SnZnMg6 (Amm2) was studied in DFT (r2SCAN), where its absorption of a small sphere in water (400 to 700 nm) equals 6.0 μm²/μm³ and its absorption of a small sphere in water (700 to 1350 nm) equals 1.6 μm²/μm³.

SnIn4HgS8 (R3m) was studied in DFT (r2SCAN), where its absorption of a small sphere in water (400 to 700 nm) equals 3.9 μm²/μm³ and its absorption of a small sphere in water (700 to 1350 nm) equals 2.2 μm²/μm³.

Sr2AuGa4Al3 (P-4m2) was studied in DFT (r2SCAN), where its absorption of a small sphere in water (400 to 700 nm) equals 12 μm²/μm³ and its absorption of a small sphere in water (700 to 1350 nm) equals 5.7 μm²/μm³.

Within DFT (r2SCAN), AuAgZr6 (I4/mmm) is found to have an absorption of a small sphere in water (400 to 700 nm) of 16 μm²/μm³ and an absorption of a small sphere in water (700 to 1350 nm) of 3.7 μm²/μm³.

Ti5Si2Te (I4/mcm) was studied in DFT (r2SCAN), where its absorption of a small sphere in water (400 to 700 nm) equals 16 μm²/μm³ and its absorption of a small sphere in water (700 to 1350 nm) equals 5.6 μm²/μm³.

BaCa2Mg3 (P4/mmm) was studied in DFT (r2SCAN), where its absorption of a small sphere in water (400 to 700 nm) equals 34 μm²/μm³ and its absorption of a small sphere in water (700 to 1350 nm) equals 8.4 μm²/μm³.

Within DFT (r2SCAN), Zr2VRu5B2 (P4/mbm) is found to have an absorption of a small sphere in water (400 to 700 nm) of 7.2 μm²/μm³ and an absorption of a small sphere in water (700 to 1350 nm) of 2.0 μm²/μm³.

Within DFT (r2SCAN), Nb6PtSn (Pm-3) is found to have an absorption of a small sphere in water (400 to 700 nm) of 11 μm²/μm³ and an absorption of a small sphere in water (700 to 1350 nm) of 2.8 μm²/μm³.

Within DFT (r2SCAN), Co6HfGe6 (P6/mmm) is found to have an absorption of a small sphere in water (400 to 700 nm) of 13 μm²/μm³ and an absorption of a small sphere in water (700 to 1350 nm) of 5.8 μm²/μm³.

Within DFT (r2SCAN), Al7PdLa2 (P-4m2) is found to have an absorption of a small sphere in water (400 to 700 nm) of 14 μm²/μm³ and an absorption of a small sphere in water (700 to 1350 nm) of 3.4 μm²/μm³.

FeZrSi2 (Pnma) was studied in DFT (r2SCAN), where its absorption of a small sphere in water (400 to 700 nm) equals 10 μm²/μm³ and its absorption of a small sphere in water (700 to 1350 nm) equals 2.5 μm²/μm³.

Ta4ScC4 (I4/m) was studied in DFT (r2SCAN), where its absorption of a small sphere in water (400 to 700 nm) equals 16 μm²/μm³ and its absorption of a small sphere in water (700 to 1350 nm) equals 5.0 μm²/μm³.

CuPd3Ba2Sb4 (P-4m2) was studied in DFT (r2SCAN), where its absorption of a small sphere in water (400 to 700 nm) equals 23 μm²/μm³ and its absorption of a small sphere in water (700 to 1350 nm) equals 8.9 μm²/μm³.

ZnRuNiMn (P4mm) was studied in DFT (r2SCAN), where its absorption of a small sphere in water (400 to 700 nm) equals 12 μm²/μm³ and its absorption of a small sphere in water (700 to 1350 nm) equals 3.9 μm²/μm³.

Sn2IrCa2 (C2/m) was studied in DFT (r2SCAN), where its absorption of a small sphere in water (400 to 700 nm) equals 20 μm²/μm³ and its absorption of a small sphere in water (700 to 1350 nm) equals 8.1 μm²/μm³.

Within DFT (r2SCAN), CuRhZr4 (P4/mmm) is found to have an absorption of a small sphere in water (400 to 700 nm) of 14 μm²/μm³ and an absorption of a small sphere in water (700 to 1350 nm) of 4.7 μm²/μm³.

In3ZnBa4 (P4/mmm) was studied in DFT (r2SCAN), where its absorption of a small sphere in water (400 to 700 nm) equals 37 μm²/μm³ and its absorption of a small sphere in water (700 to 1350 nm) equals 6.7 μm²/μm³.

Within DFT (r2SCAN), Ga8Au2Ni3 (Cmmm) is found to have an absorption of a small sphere in water (400 to 700 nm) of 15 μm²/μm³ and an absorption of a small sphere in water (700 to 1350 nm) of 4.4 μm²/μm³.

AlTi (I41/amd) was studied in DFT (r2SCAN), where its absorption of a small sphere in water (400 to 700 nm) equals 16 μm²/μm³ and its absorption of a small sphere in water (700 to 1350 nm) equals 4.9 μm²/μm³.

Within DFT (r2SCAN), Sn2RhZr6 (P-62m) is found to have an absorption of a small sphere in water (400 to 700 nm) of 16 μm²/μm³ and an absorption of a small sphere in water (700 to 1350 nm) of 5.0 μm²/μm³.

Within DFT (r2SCAN), Sn5Ru2Sc4 (P2/m) is found to have an absorption of a small sphere in water (400 to 700 nm) of 13 μm²/μm³ and an absorption of a small sphere in water (700 to 1350 nm) of 4.5 μm²/μm³.

Within DFT (r2SCAN), ZnAuNi (Cm) is found to have an absorption of a small sphere in water (400 to 700 nm) of 16 μm²/μm³ and an absorption of a small sphere in water (700 to 1350 nm) of 4.7 μm²/μm³.

Cu2YLaAs4 (P4mm) was studied in DFT (r2SCAN), where its absorption of a small sphere in water (400 to 700 nm) equals 15 μm²/μm³ and its absorption of a small sphere in water (700 to 1350 nm) equals 7.1 μm²/μm³.

IrSn3S8 (R-3m) was studied in r2SCAN+rVV10, where its absorption of a small sphere in water (400 to 700 nm) equals 3.6 μm²/μm³ and its absorption of a small sphere in water (700 to 1350 nm) equals 4.3 μm²/μm³.